| Crystal | Space group | Case | Method | Remark | Result |
|---|---|---|---|---|---|
| 2H-WS2 (space group P63/mmc) with Nb replacing 3.12% of the W atoms (5.7×10²⁰ cm⁻³) | - | layered bulk crystal, periodic neutral dopants, pristine r2SCAN+rVV10 cell, no SOC | LAK on r2SCAN+rVV10 geometries | the same calculation in HSE06 missed its lab check | c-axis optical effective mass of the pure host with the Fermi level rigidly shifted to give the same hole density 0.882 mₑ; rigid-band basal-plane (⊥ c) hole optical mass of the dopant-free host at the same carrier concentration 0.690 mₑ |
| platinum silicide PtSi | Pnma | free-standing 0.56 nm thick (100) film, 8 atomic layers thick, terminated on each side by Si 0.96 Å above the next Pt plane before relaxation, current in the [001] direction at 300 K | RPBE on rescaled r2SCAN geometries | not checked against measurements | ballistic-limit G/W (chemical potential shift Δμ = -0.2 eV) 6.38 G₀/nm; ballistic-limit G/W (chemical potential shift Δμ = -0.1 eV) 6.36 G₀/nm; ballistic-limit G/W (chemical potential shift Δμ = +0.1 eV) 3.41 G₀/nm; ballistic-limit G/W (chemical potential shift Δμ = +0.2 eV) 2.77 G₀/nm |
| the reaction SiH2I2* → SiHI2* + H* on Si-terminated TiSi(210) (axes b < c < a) | - | - | harmonic transition-state theory on RPBE//rev-vdW-DF2 | it probably has a faster way to split | log10 of the forward rate constant in s⁻¹ at 200 °C 11.8; log10 of the forward rate constant in s⁻¹ at 300 °C 12.0; log10 of the forward rate constant in s⁻¹ at 400 °C 12.2; log10 of the reactive sticking probability at 300 °C 0.0 |
| initially bare monoclinic HfO2 (-111) surface at a HBr coverage of 10.7 nm⁻² | - | surface area of 1.31 nm² per cell | r2SCAN+rVV10 | a rebuilt layer, which a real surface needn't reach; from a provisional projection | ⟨ICOHP⟩ of Br–Hf bonds, added Br bound to 1 Hf -3.10 eV; mean Br-Hf bond order (ICOBI) for added Br bonded to 1 Hf 0.53 |
| amorphous GaZnO_x (Ga/Zn = 2/1) | - | Ga atom (bonded to 4 O; 2.46 Å from the defect) at an O vacancy holding two H (charge +2; as one H on metal and a hydroxyl; the missing O was bonded to 3 Ga; nearest metals Ga at 1.6 Å, Ga at 2.0 Å, Ga at 2.7 Å, Ga at 3.4 Å and Ga at 3.4 Å) | r²SCAN | not checked against measurements; a learned potential made the glass; includes a lasting rearrangement of the glass; without the cell's charged background, about 0.2 eV higher per unit of positive charge; with the core hole its sign may differ | Ga 1s BE shift (initial state only) vs. mean Ga BE of the defect-free film 0.32 eV; change in the atom's initial-state Ga 1s binding energy on introducing the defect 0.12 eV |
| tungsten nitride WN | Pm-3m | F trapped at a vacancy of N, F coordination: 4 W + 8 N | r²SCAN | rough, from a coarse k-mesh | relaxation volume 3.4 Å3 |
| amorphous InGaZnO_x (In/Ga/Zn molar ratio 1/1/2) | - | O atom (bonded to 1 In, 1 Ga and 2 Zn at 1.89 to 2.49 Å), defect-free, melt-quenched sample 2 | r2SCAN with semicore states | such values missed their lab check; a learned potential made the glass | C_Q(¹⁷O) 4.16 MHz |
| gas-phase fragmentation of ZnI2⁺ to I⁺ and neutral ZnI | - | - | ωB97M-V//ωB97X-D3(BJ) | not checked against measurements | D(0 K) 3.81 eV |
| arsenic–strontium neutral-atom pair in isolation | - | pair energy minus the sum of the isolated-atom energies, lowest state found | scalar-relativistic PBE0 | not checked against measurements | interaction energy at a separation of 1.3 Å 48.04 eV; interaction energy at a separation of 1.4 Å 32.30 eV; interaction energy at a separation of 1.5 Å 21.81 eV; interaction energy at a separation of 1.6 Å 14.79 eV; interaction energy at a separation of 1.8 Å 6.462 eV; interaction energy at a separation of 2 Å 2.247 eV |
| silicon dangling bond with two Si neighbors and one O neighbor, near the interface between Si(001) and HfO2 | - | 0.4 Å into the Si from interface 1, the upper (001) face of Si against HfO2, total charge 0, reaction: Si• + H2O → Si-OH + H | HISS | one path at one site in one model; the released atom ends up bonded, not free; an end point may not be fully relaxed; not checked against measurements | FS energy referenced to the separated reactants, neutral dangling bond and gas-phase H2O -0.47 eV |
| amorphous In-Ga-Zn oxide (In:Ga:Zn = 2:3:1) | - | In atom (bonded to 6 O; to 5 O without the defect; 3.76 Å from the defect) at interstitial H (charge -1; as H on metal; nearest metals Ga at 1.5 Å, Ga at 1.9 Å, Ga at 3.1 Å, Ga at 3.6 Å and In at 3.8 Å) | HSE06 on r2SCAN geometries | such values missed their lab check, which had only other elements; a learned potential made the glass; usually not the lowest form at this charge; includes a lasting rearrangement of the glass | ¹¹⁵In NMR quadrupolar coupling parameter C_Q -286 MHz |
| the reaction Al(CH3CH(CH2)CH3)Cl2* → AlCl2* + CH3CH(CH2)CH3* on Al-terminated Al3Ti(110) | - | - | RPBE//rev-vdW-DF2 | this method puts whole depositions too far uphill | reaction energy for separately adsorbed reactants and products 0.17 eV |